r2SCAN+rVV10 gives a free-standing (101) slab of tetragonal (P42/nmc) ZrO2 with 6 cation layers (indexed on a 3.6 × 3.6 × 5.2 Å cell, bare, doped with 2 Dy for Zr and 1 O vacancy per 45 Å² cell, dopants in the middle layers) (remark: not checked against measurements; the doped film is only metastable) an average ECN of Dy of 7.6, an average nearest-neighbor bond length of Dy of 2.325 Å, an average net Bader charge per Dy atom of 2.13 e, a minimum Dy–Dy separation of 3.58 Å, a distance from the O vacancy to the nearest Dy atom of 4.04 Å and a mean change in the vectors of bonds distant from the dopant sites of 0.12 Å.